Simulation summary

SrScCu10 (P6/mmm), P = 16 GPa by PBE+SOC -> DOS within ~0.4 eV of EF 0.469 states/eV per atom
PdSe (P42/m), -3.6% uniaxial strain along [110], other dimensions held by PBEsol -> DOS within ~0.4 eV of EF 0.210 states/eV per atom, elastic strain energy 12.23 meV per atom, applied uniaxial stress (σ > 0 for tension) -5.609 GPa
Y3Pd4 (R-3), +1.5% axial strain in the [0001] direction by LDA -> DOS within ~0.4 eV of EF 0.514 states/eV per atom, elastic strain energy 1.558 meV per atom, applied uniaxial stress (σ > 0 for tension) 1.694 GPa
Fe7Ge4 (P-6m2), +1% biaxial strain in the (11-20) plane by PBE -> DOS within ~0.4 eV of EF 0.835 states/eV per atom, spin polarization near the Fermi level -32.33 %, largest on-site spin moment 2.406 μ_B, elastic strain energy 1.997 meV per atom, mean in-plane normal stress in the tension-positive convention 2.328 GPa
WMo3O8 (P2/m) by revTPSS -> DOS within ~0.4 eV of EF 0.358 states/eV per atom
Ir2AgCuAl12 (P3m1) by WC -> DOS within ~0.4 eV of EF 0.314 states/eV per atom
Ti3NbO8 (P2/m) by PBE (remark: doubtful) -> DOS within ~0.4 eV of EF 0.341 states/eV per atom
NbW3S7Se (P3m1), +1% axial strain in the [1-100] direction by optB86b-vdW -> DOS within ~0.4 eV of EF 0.192 states/eV per atom